Relaxed structures from a DFT study of interstitial H near the interface of amorphous HfO2 on monolayer WS2

They can include metastable forms and reference structures, such as a clean host or a free molecule. Learned potentials proposed many of the starting structures, and made any amorphous part.

A periodic cell (H9Hf46O96S32W16, charge +1), relaxed in r2SCAN+rVV10:
199
Lattice="12.6808 0 0 0 10.9819 0 0 0 19.6542" pbc="T T T"
S 1.37 1.345 1.524
S 4.518 1.35 1.527
S 7.686 1.345 1.492
S 10.886 1.35 1.52
S 2.943 4.085 1.549
S 6.1 4.088 1.506
S 9.299 4.074 1.498
S 12.477 4.078 1.511
S 1.377 6.831 1.508
S 7.689 6.835 1.486
S 10.884 6.82 1.472
S 4.508 6.851 1.543
S 2.961 9.595 1.518
S 6.105 9.59 1.53
S 9.293 9.601 1.502
S 12.485 9.59 1.479
W 9.283 5.92 3.038
W 10.895 8.658 3.026
W 2.943 0.432 3.098
W 6.112 0.435 3.084
W 9.278 0.44 3.059
W 12.465 0.418 3.075
W 1.362 3.168 3.105
W 4.535 3.175 3.097
W 7.699 3.178 3.054
W 10.882 3.183 3.079
W 2.947 5.92 3.1
W 6.117 5.923 3.068
W 12.467 5.918 3.06
W 1.372 8.663 3.063
W 4.532 8.674 3.098
W 7.697 8.661 3.056
S 10.853 1.337 4.633
S 7.699 1.357 4.633
S 6.134 4.099 4.635
S 9.281 4.103 4.622
S 12.455 4.108 4.646
S 1.358 6.838 4.643
S 7.711 6.837 4.616
S 10.859 6.834 4.588
S 9.302 9.557 4.575
S 12.464 9.554 4.604
S 1.341 1.327 4.651
S 4.533 1.344 4.662
S 2.957 4.091 4.673
S 4.547 6.835 4.651
S 2.938 9.575 4.655
S 6.133 9.582 4.653
H 8.966 10.065 6.687
H 11.302 7.357 6.873
H 8.998 3.365 7.155
O 2.449 1.975 7.259
O 11.873 10.594 7.284
O 12.049 2.515 7.355
H 6.269 5.397 7.404
O 12.128 7.449 7.367
O 9.125 10.736 7.361
Hf 10.695 1.151 7.542
O 6.657 6.277 7.548
O 1.554 4.706 7.625
O 3.586 6.597 7.586
O 5.297 3.842 7.769
O 8.927 2.779 7.929
O 4.251 9.736 7.858
O 1.849 9.718 8.113
Hf 3.57 4.712 8.233
O 5.129 1.049 8.274
Hf 3.067 0.465 8.357
Hf 1.022 2.801 8.364
O 11.007 4.909 8.364
Hf 12.589 9.206 8.404
O 7.528 8.94 8.486
Hf 0.075 5.762 8.571
Hf 6.547 2.56 8.656
Hf 3.24 8.143 8.691
Hf 5.941 10.17 8.857
O 1.266 7.444 9.115
O 7.466 0.646 9.249
Hf 7.172 7.005 9.253
O 10.44 0.685 9.443
O 1.015 1.075 9.357
O 9.098 6.4 9.421
O 10.697 8.836 9.448
Hf 9.052 10.036 9.414
O 2.994 3.19 9.584
O 7.433 4.392 9.55
Hf 9.559 4.356 9.614
O 5.257 8.029 9.604
O 0.654 4.23 9.989
O 3.628 5.608 10.102
O 3.155 0.165 10.361
O 12.107 6.475 10.437
O 5.912 2.529 10.524
O 0.315 9.646 10.487
O 11.114 3.166 10.574
O 3.018 8.238 10.835
O 5.774 10.536 10.79
O 8.422 8.522 10.859
O 8.538 2.645 10.994
Hf 10.159 7.305 10.966
H 12.155 9.59 11.002
O 6.517 6.219 11.104
Hf 0.938 7.667 11.247
Hf 1.222 0.606 11.273
Hf 10.279 1.55 11.319
O 8.841 10.92 11.318
Hf 7.059 1.058 11.438
Hf 2.846 4.07 11.38
O 10.192 5.287 11.409
Hf 4.626 6.892 11.365
Hf 6.81 4.158 11.553
Hf 12.132 4.644 11.646
O 1.465 5.613 11.939
Hf 4.03 10.144 11.886
O 1.767 2.359 12.114
O 11.641 8.252 12.102
O 12.029 0.725 12.18
O 4.817 4.394 12.204
O 5.258 8.572 12.483
O 2.089 10.295 12.543
Hf 8.246 9.307 12.774
O 4.564 0.621 13.03
O 6.822 2.465 13.03
O 8.155 4.697 13.038
O 9.277 7.401 12.998
O 1.487 7.948 13.097
O 3.731 6.601 13.219
O 7.142 10.902 13.21
O 9.805 1.723 13.297
O 12.305 3.61 13.385
O 9.958 9.845 13.508
O 2.736 4.108 13.641
O 12.18 6.19 13.676
Hf 1.77 6.127 14.054
Hf 11.046 7.975 14.083
Hf 11.168 0.396 14.163
Hf 1.326 2.654 14.194
O 6.003 5.99 14.204
Hf 8.521 3.047 14.286
Hf 4.601 4.529 14.445
Hf 8.045 6.304 14.407
Hf 5.043 7.809 14.37
O 7.195 8.34 14.415
Hf 1.603 9.507 14.429
Hf 5.882 0.919 14.466
O 12.242 9.621 14.562
O 1.712 0.601 14.697
O 3.557 9.137 14.857
O 4.756 2.55 15.108
Hf 11.546 4.818 15.206
O 9.989 6.208 15.15
O 12.431 1.807 15.366
O 0.925 4.598 15.354
O 1.37 7.575 15.433
O 7.508 1.825 15.537
O 10.173 3.304 15.466
O 7.809 4.556 15.518
O 3.395 5.819 15.527
O 5.705 10.307 15.666
O 10.167 0.573 15.821
O 9.927 8.743 15.884
O 2.261 2.655 16.134
O 11.978 6.59 16.438
O 5.238 7.82 16.399
O 7.847 6.954 16.487
O 5.282 4.533 16.6
Hf 7.082 8.919 16.626
O 1.637 9.719 16.675
Hf 1.283 0.77 16.751
Hf 3.895 9.552 16.877
Hf 11.211 2.128 17.06
Hf 4.238 2.524 17.098
Hf 10.155 7.146 17.13
O 11.811 4.127 17.185
O 8.074 10.563 17.159
O 3.345 0.58 17.304
Hf 1.219 4.035 17.334
Hf 7.2 5.096 17.343
Hf 0.815 7.773 17.295
O 12.062 0.165 17.418
Hf 10.249 10.218 17.374
Hf 7.741 1.59 17.51
Hf 3.802 6.031 17.485
O 3.06 7.956 17.832
O 5.795 1.61 17.909
O 1.613 5.97 17.894
O 0.54 2.259 18.038
O 11.578 8.504 17.964
O 3.248 4.045 18.079
O 9.738 1.302 18.208
O 7.835 3.466 18.152
O 9.162 5.69 18.245
O 5.647 9.492 18.159
O 8.913 8.542 18.252
O 5.678 6.101 18.533
H 5.835 10.365 18.539
H 9.538 4.91 18.669
H 5.85 6.863 19.1
H 8.793 8.394 19.196

A periodic cell (H9Hf46O96S32W16, charge +1), relaxed in r2SCAN+rVV10:
199
Lattice="12.6808 0 0 0 10.9819 0 0 0 19.6542" pbc="T T T"
S 1.305 1.381 1.537
S 4.457 1.385 1.534
S 7.632 1.382 1.509
S 10.826 1.389 1.544
S 6.045 4.121 1.514
S 9.241 4.109 1.519
S 12.411 4.117 1.527
S 1.312 6.875 1.522
S 4.449 6.887 1.543
S 7.633 6.87 1.493
S 10.824 6.861 1.49
S 2.892 9.63 1.53
S 6.043 9.63 1.536
S 9.235 9.642 1.516
S 12.42 9.63 1.505
S 2.88 4.123 1.552
W 10.831 8.696 3.049
W 2.882 0.469 3.108
W 6.052 0.472 3.093
W 9.218 0.477 3.08
W 12.405 0.457 3.097
W 1.302 3.207 3.113
W 4.474 3.212 3.1
W 7.639 3.214 3.071
W 10.823 3.221 3.102
W 2.886 5.958 3.104
W 6.056 5.96 3.073
W 9.223 5.958 3.054
W 12.405 5.958 3.077
W 1.308 8.702 3.086
W 4.471 8.71 3.102
W 7.633 8.698 3.061
S 6.069 4.138 4.642
S 9.218 4.144 4.64
S 7.646 6.876 4.623
S 10.797 6.87 4.609
S 9.23 9.589 4.586
S 12.396 9.597 4.638
S 1.285 1.368 4.662
S 4.474 1.383 4.668
S 7.635 1.392 4.651
S 10.796 1.374 4.66
S 2.9 4.129 4.675
S 12.4 4.149 4.661
S 1.302 6.874 4.657
S 4.487 6.873 4.654
S 2.884 9.614 4.666
S 6.071 9.617 4.658
H 9.017 10.073 6.684
H 11.197 7.365 7.01
O 2.432 1.944 7.239
H 8.995 3.446 7.173
O 12.056 2.611 7.38
H 6.312 5.427 7.42
O 12.087 7.47 7.37
O 9.282 10.706 7.361
Hf 10.666 1.274 7.569
O 1.605 4.789 7.609
O 6.704 6.303 7.572
O 3.653 6.633 7.632
O 12.063 10.836 7.567
O 5.328 3.868 7.809
O 4.34 9.769 7.807
O 8.931 2.817 7.914
O 1.923 9.783 8.028
O 5.201 1.076 8.237
Hf 3.193 0.497 8.307
Hf 1.08 2.937 8.308
Hf 3.627 4.766 8.293
O 10.991 4.977 8.378
Hf 12.656 9.191 8.441
O 7.601 8.957 8.488
Hf 0.079 5.812 8.597
H 0.248 0.635 8.695
Hf 6.611 2.596 8.669
Hf 3.264 8.222 8.656
Hf 6.015 10.176 8.84
O 1.3 7.49 9.065
O 7.514 0.659 9.236
O 0.811 1.153 9.349
Hf 7.208 7.022 9.287
O 10.73 8.851 9.436
Hf 9.117 10.056 9.431
O 10.399 0.786 9.46
O 9.121 6.437 9.463
O 2.94 3.184 9.56
O 7.469 4.418 9.575
O 5.308 8.09 9.593
Hf 9.598 4.409 9.668
O 0.584 4.262 9.917
O 3.711 5.545 10.172
O 3.092 0.224 10.312
O 0.459 9.69 10.368
O 5.944 2.534 10.519
O 12.18 6.552 10.462
O 11.114 3.204 10.632
O 3.057 8.291 10.778
O 5.763 10.591 10.757
O 8.448 8.546 10.875
O 8.544 2.658 11.021
Hf 10.212 7.357 10.989
O 6.495 6.227 11.124
Hf 0.884 7.918 11.217
Hf 1.145 0.495 11.29
Hf 4.618 6.97 11.339
O 8.873 10.932 11.342
Hf 7.099 1.065 11.441
Hf 10.298 1.581 11.364
O 10.253 5.348 11.427
Hf 2.925 3.991 11.455
Hf 6.828 4.16 11.58
Hf 12.194 4.679 11.678
Hf 4.038 10.197 11.841
O 1.521 5.45 11.97
O 1.774 2.297 12.095
O 12.028 0.739 12.242
O 11.65 8.267 12.164
O 4.865 4.257 12.285
O 5.223 8.62 12.498
O 2.074 10.23 12.517
Hf 8.264 9.299 12.793
O 6.848 2.433 13.047
O 8.183 4.678 13.049
O 9.285 7.395 13.016
O 4.523 0.625 13.052
O 1.515 7.887 13.068
O 3.762 6.563 13.173
O 7.112 10.87 13.184
O 9.798 1.697 13.336
O 12.305 3.569 13.39
O 9.955 9.829 13.559
O 2.779 4.025 13.684
O 12.193 6.14 13.656
Hf 1.795 6.072 14.021
Hf 11.062 7.936 14.108
Hf 11.17 0.361 14.195
Hf 1.327 2.6 14.179
O 6.017 5.965 14.212
Hf 8.526 3.023 14.315
Hf 8.053 6.288 14.415
Hf 5.043 7.776 14.363
O 7.192 8.32 14.412
Hf 1.61 9.446 14.43
Hf 5.887 0.89 14.467
Hf 4.64 4.478 14.471
O 12.251 9.585 14.596
O 1.704 0.545 14.687
O 3.563 9.106 14.873
O 4.782 2.506 15.148
Hf 11.561 4.779 15.196
O 9.992 6.165 15.153
O 0.941 4.562 15.345
O 12.438 1.771 15.384
O 1.384 7.531 15.409
O 10.178 3.275 15.492
O 7.8 4.533 15.53
O 3.426 5.809 15.504
O 7.512 1.786 15.553
O 5.718 10.292 15.679
O 10.168 0.548 15.855
O 9.915 8.714 15.911
O 2.265 2.6 16.134
O 11.981 6.585 16.392
O 5.251 7.797 16.39
O 7.856 6.93 16.494
O 5.288 4.507 16.619
Hf 7.093 8.894 16.623
Hf 1.279 0.729 16.748
O 1.641 9.676 16.672
Hf 3.904 9.514 16.883
Hf 11.216 2.103 17.079
Hf 4.237 2.47 17.121
Hf 10.163 7.11 17.135
O 11.825 4.111 17.186
O 8.079 10.531 17.196
O 3.343 0.538 17.32
Hf 1.228 3.994 17.322
Hf 0.824 7.736 17.276
O 12.067 0.129 17.439
Hf 7.199 5.076 17.355
Hf 10.253 10.185 17.4
Hf 7.745 1.561 17.528
Hf 3.805 5.995 17.475
O 3.069 7.918 17.83
O 5.801 1.575 17.94
O 1.618 5.934 17.875
O 0.542 2.226 18.041
O 11.595 8.456 17.971
O 3.25 4.008 18.076
O 9.743 1.283 18.233
O 7.83 3.442 18.163
O 5.661 9.441 18.166
O 9.163 5.664 18.259
O 8.935 8.505 18.277
O 5.671 6.093 18.54
H 5.855 10.305 18.56
H 9.536 4.878 18.676
H 5.834 6.887 19.063
H 8.805 8.326 19.214

A periodic cell (H9Hf46O96S32W16, charge +1), relaxed in r2SCAN+rVV10:
199
Lattice="12.6808 0 0 0 10.9819 0 0 0 19.6542" pbc="T T T"
S 1.353 1.405 1.516
S 4.503 1.411 1.523
S 7.67 1.406 1.492
S 10.869 1.412 1.519
S 2.928 4.148 1.542
S 6.087 4.147 1.507
S 9.281 4.133 1.501
S 12.457 4.139 1.505
S 1.361 6.892 1.503
S 4.495 6.91 1.537
S 7.673 6.892 1.483
S 10.866 6.879 1.469
S 2.944 9.654 1.511
S 6.088 9.654 1.526
S 9.278 9.664 1.492
S 12.467 9.65 1.474
W 9.268 5.981 3.038
W 7.682 8.722 3.048
W 10.878 8.718 3.021
W 2.925 0.492 3.091
W 6.096 0.496 3.082
W 9.26 0.498 3.055
W 12.45 0.477 3.069
W 1.345 3.229 3.095
W 4.518 3.236 3.092
W 7.683 3.237 3.057
W 10.865 3.244 3.078
W 2.931 5.982 3.095
W 6.1 5.983 3.067
W 12.45 5.979 3.057
W 1.354 8.724 3.059
W 4.516 8.734 3.092
S 1.325 1.39 4.642
S 7.683 1.414 4.633
S 10.838 1.395 4.627
S 6.114 4.16 4.635
S 9.265 4.164 4.623
S 12.441 4.169 4.642
S 1.342 6.9 4.638
S 4.529 6.898 4.648
S 7.695 6.9 4.612
S 10.845 6.896 4.588
S 2.923 9.636 4.648
S 6.119 9.64 4.646
S 9.285 9.615 4.568
S 12.445 9.616 4.603
S 4.513 1.404 4.657
S 2.938 4.15 4.666
H 9.009 10.036 6.711
H 11.258 7.44 6.961
H 8.956 3.431 7.166
O 2.327 1.855 7.323
O 11.91 10.706 7.335
O 12.009 2.588 7.365
H 6.268 5.413 7.386
O 12.127 7.514 7.376
O 9.141 10.734 7.364
Hf 10.656 1.21 7.48
O 6.696 6.271 7.541
O 1.567 4.734 7.629
O 3.618 6.588 7.64
O 5.291 3.835 7.824
O 4.368 9.716 7.781
O 8.887 2.806 7.91
O 1.938 9.797 8.015
O 5.243 1.042 8.18
Hf 3.255 0.459 8.283
Hf 3.583 4.722 8.318
Hf 0.996 2.891 8.365
O 10.992 4.984 8.369
Hf 12.668 9.274 8.414
O 7.623 8.903 8.501
Hf 0.077 5.829 8.598
Hf 3.26 8.195 8.642
Hf 6.62 2.59 8.653
Hf 6.048 10.131 8.803
O 1.294 7.511 9.074
O 7.515 0.643 9.257
Hf 7.197 6.955 9.274
O 10.479 0.771 9.432
O 10.738 8.858 9.439
Hf 9.125 10.044 9.432
H 12.192 1.039 9.495
O 9.125 6.441 9.453
O 0.458 1.29 9.582
O 2.891 3.166 9.594
O 7.46 4.439 9.57
O 5.312 8.05 9.574
Hf 9.601 4.41 9.654
O 0.546 4.281 9.926
O 3.708 5.521 10.191
O 3.011 0.254 10.273
O 0.457 9.727 10.368
O 5.936 2.526 10.499
O 12.181 6.563 10.475
O 11.084 3.206 10.645
O 5.723 10.58 10.702
O 3.064 8.301 10.759
O 8.456 8.551 10.885
O 8.523 2.647 11.008
Hf 10.212 7.361 10.984
O 6.486 6.212 11.139
Hf 0.867 7.955 11.204
Hf 4.612 6.968 11.332
O 8.88 10.937 11.332
Hf 1.137 0.505 11.36
Hf 7.075 1.043 11.417
Hf 10.269 1.582 11.379
O 10.241 5.354 11.417
Hf 2.932 3.975 11.488
Hf 6.824 4.143 11.582
Hf 12.182 4.684 11.687
Hf 4.025 10.192 11.802
O 1.516 5.407 11.992
O 1.793 2.286 12.151
O 11.64 8.28 12.169
O 12.004 0.733 12.269
O 4.87 4.223 12.308
O 5.195 8.627 12.494
O 2.091 10.193 12.527
Hf 8.264 9.288 12.798
O 4.525 0.622 13.009
O 6.849 2.412 13.036
O 8.176 4.665 13.05
O 9.283 7.386 13.021
O 1.5 7.869 13.061
O 3.755 6.553 13.162
O 7.09 10.848 13.155
O 9.788 1.698 13.342
O 12.293 3.563 13.402
O 9.944 9.828 13.571
O 2.78 4.023 13.715
O 12.176 6.131 13.655
Hf 1.791 6.063 14.021
Hf 11.056 7.926 14.111
Hf 11.16 0.352 14.211
Hf 1.316 2.602 14.203
O 6.008 5.963 14.215
Hf 8.511 3.013 14.321
Hf 5.875 0.879 14.447
Hf 8.044 6.279 14.411
Hf 5.029 7.771 14.36
O 7.182 8.311 14.404
Hf 1.602 9.427 14.435
Hf 4.64 4.468 14.485
O 12.241 9.576 14.606
O 1.682 0.533 14.689
O 3.55 9.093 14.887
O 4.769 2.486 15.149
Hf 11.549 4.769 15.199
O 9.978 6.151 15.158
O 12.424 1.764 15.4
O 0.931 4.558 15.357
O 1.371 7.521 15.41
O 7.493 1.77 15.547
O 10.161 3.268 15.502
O 7.778 4.522 15.527
O 3.428 5.82 15.503
O 5.711 10.288 15.668
O 10.149 0.545 15.866
O 9.897 8.708 15.915
O 2.248 2.586 16.148
O 11.967 6.582 16.387
O 5.247 7.795 16.386
O 7.845 6.92 16.489
O 5.274 4.49 16.622
Hf 7.085 8.886 16.615
O 1.627 9.663 16.68
Hf 1.261 0.714 16.755
Hf 3.895 9.503 16.889
Hf 11.199 2.096 17.09
Hf 4.225 2.453 17.124
Hf 10.148 7.102 17.135
O 11.81 4.105 17.193
O 8.065 10.523 17.203
O 3.33 0.525 17.325
Hf 1.212 3.983 17.334
Hf 0.808 7.727 17.277
O 12.049 0.118 17.446
Hf 7.188 5.068 17.354
Hf 10.234 10.176 17.409
Hf 7.731 1.551 17.525
Hf 3.791 5.983 17.476
O 3.062 7.907 17.834
O 5.79 1.567 17.947
O 1.603 5.925 17.878
O 11.579 8.445 17.974
O 0.523 2.214 18.051
O 3.237 3.997 18.077
O 9.726 1.273 18.244
O 7.821 3.434 18.158
O 5.655 9.428 18.163
O 9.147 5.657 18.259
O 8.916 8.492 18.277
O 5.661 6.09 18.534
H 5.852 10.288 18.565
H 9.521 4.871 18.676
H 5.822 6.894 19.041
H 8.773 8.302 19.209

A periodic cell (H9Hf46O96S32W16, net moment 1 μB), relaxed in r2SCAN+rVV10:
199
Lattice="12.6808 0 0 0 10.9819 0 0 0 19.6542" pbc="T T T"
S 1.269 1.377 1.538
S 4.425 1.385 1.538
S 7.569 1.401 1.459
S 6.016 4.121 1.518
S 9.212 4.102 1.529
S 12.37 4.106 1.535
S 10.792 6.846 1.488
S 1.28 6.867 1.522
S 4.423 6.891 1.541
S 7.611 6.878 1.495
S 2.869 9.629 1.529
S 6.024 9.64 1.538
S 12.405 9.618 1.509
S 9.229 9.657 1.539
S 10.781 1.367 1.579
S 2.845 4.119 1.552
W 12.398 0.428 3.103
W 2.844 0.469 3.108
W 6.04 0.492 3.096
W 9.082 0.537 3.093
W 1.267 3.202 3.118
W 4.439 3.215 3.1
W 7.6 3.194 3.078
W 10.787 3.215 3.117
W 2.858 5.955 3.1
W 6.03 5.964 3.071
W 9.191 5.955 3.061
W 12.367 5.951 3.081
W 1.288 8.695 3.087
W 4.449 8.718 3.099
W 7.609 8.704 3.063
W 10.844 8.665 3.056
S 6.034 4.143 4.641
S 4.46 6.876 4.646
S 7.617 6.883 4.624
S 10.766 6.856 4.624
S 9.217 9.605 4.573
S 12.388 9.583 4.648
S 1.255 1.366 4.67
S 4.439 1.384 4.664
S 7.563 1.421 4.717
S 10.752 1.353 4.672
S 2.87 4.13 4.674
S 9.182 4.139 4.651
S 12.368 4.143 4.667
S 1.279 6.864 4.655
S 2.864 9.611 4.665
S 6.048 9.623 4.659
H 9.043 10.072 6.648
H 11.288 7.367 6.895
H 8.987 3.433 7.154
O 2.436 1.946 7.258
O 12.057 2.618 7.401
H 6.316 5.425 7.402
O 12.128 7.472 7.364
O 9.305 10.675 7.359
Hf 10.668 1.275 7.524
O 1.613 4.786 7.619
O 6.698 6.299 7.582
O 3.661 6.63 7.64
O 12.08 10.849 7.585
O 5.333 3.862 7.816
O 4.351 9.762 7.809
O 8.94 2.828 7.917
O 1.935 9.78 8.036
O 5.209 1.072 8.239
Hf 3.207 0.492 8.301
Hf 1.081 2.935 8.318
Hf 3.633 4.761 8.291
O 11.007 4.98 8.384
Hf 12.669 9.196 8.435
O 7.608 8.948 8.491
Hf 0.091 5.817 8.594
H 0.234 0.643 8.71
Hf 6.623 2.592 8.657
Hf 3.276 8.218 8.661
Hf 6.028 10.172 8.833
O 1.313 7.489 9.079
O 7.523 0.654 9.227
Hf 7.216 7.016 9.287
O 10.388 0.797 9.434
O 0.799 1.161 9.366
O 10.746 8.85 9.44
Hf 9.133 10.054 9.414
O 9.13 6.434 9.461
O 2.952 3.188 9.57
O 7.476 4.42 9.575
O 5.317 8.085 9.598
Hf 9.608 4.405 9.659
O 0.601 4.266 9.929
O 3.717 5.55 10.174
O 3.101 0.226 10.308
O 0.473 9.69 10.369
O 5.959 2.53 10.513
O 12.187 6.552 10.463
O 11.125 3.206 10.63
O 3.07 8.293 10.785
O 5.774 10.588 10.752
O 8.46 8.543 10.873
O 8.555 2.656 11.012
Hf 10.221 7.357 10.985
O 6.506 6.225 11.129
Hf 0.892 7.917 11.218
Hf 1.157 0.496 11.291
Hf 10.308 1.575 11.342
Hf 4.629 6.967 11.342
O 8.883 10.928 11.333
Hf 7.112 1.062 11.433
O 10.26 5.347 11.425
Hf 2.927 3.999 11.454
Hf 6.837 4.155 11.577
Hf 12.2 4.681 11.676
Hf 4.049 10.195 11.835
O 1.526 5.462 11.975
O 1.785 2.299 12.099
O 12.036 0.74 12.231
O 11.659 8.266 12.162
O 4.873 4.259 12.281
O 5.236 8.622 12.497
O 2.089 10.232 12.518
Hf 8.272 9.298 12.788
O 6.86 2.43 13.041
O 8.191 4.676 13.048
O 9.295 7.394 13.015
O 4.537 0.619 13.05
O 1.526 7.891 13.07
O 3.773 6.566 13.177
O 7.124 10.871 13.18
O 9.806 1.701 13.321
O 12.317 3.576 13.389
O 9.962 9.831 13.552
O 2.785 4.033 13.684
O 12.202 6.148 13.667
Hf 1.801 6.078 14.026
Hf 11.067 7.941 14.108
Hf 11.176 0.368 14.185
Hf 1.336 2.605 14.178
O 6.028 5.971 14.21
Hf 8.535 3.02 14.315
Hf 8.066 6.288 14.415
Hf 5.056 7.783 14.365
O 7.205 8.319 14.412
Hf 1.617 9.449 14.431
Hf 5.9 0.89 14.466
Hf 4.647 4.487 14.471
O 12.259 9.593 14.583
O 1.716 0.549 14.683
O 3.568 9.1 14.875
O 4.79 2.509 15.136
Hf 11.569 4.784 15.203
O 10.004 6.171 15.157
O 0.949 4.566 15.348
O 12.446 1.772 15.375
O 1.376 7.535 15.412
O 10.189 3.276 15.484
O 7.811 4.535 15.526
O 3.431 5.816 15.506
O 7.522 1.787 15.556
O 5.723 10.284 15.668
O 10.178 0.548 15.843
O 9.939 8.712 15.904
O 2.272 2.604 16.128
O 11.991 6.57 16.42
O 5.258 7.794 16.39
O 7.87 6.933 16.495
O 5.297 4.511 16.604
Hf 7.098 8.891 16.633
Hf 1.288 0.731 16.744
O 1.648 9.679 16.67
Hf 3.912 9.518 16.883
Hf 11.225 2.101 17.076
Hf 4.244 2.475 17.111
Hf 10.175 7.116 17.147
O 11.835 4.103 17.184
O 8.087 10.531 17.172
O 3.351 0.54 17.307
Hf 1.238 3.996 17.325
Hf 0.833 7.738 17.285
O 12.076 0.131 17.426
Hf 7.214 5.076 17.356
Hf 10.261 10.189 17.395
Hf 7.747 1.556 17.541
Hf 3.816 5.998 17.479
O 3.074 7.921 17.823
O 5.8 1.577 17.922
O 1.632 5.934 17.874
O 0.554 2.223 18.032
O 11.607 8.466 17.966
O 7.841 3.438 18.148
O 3.261 4.01 18.068
O 9.752 1.276 18.218
O 9.171 5.658 18.247
O 5.666 9.44 18.161
O 8.95 8.517 18.274
O 5.682 6.071 18.533
H 5.857 10.281 18.602
H 9.536 4.904 18.725
H 5.845 6.777 19.17
H 8.847 8.429 19.23
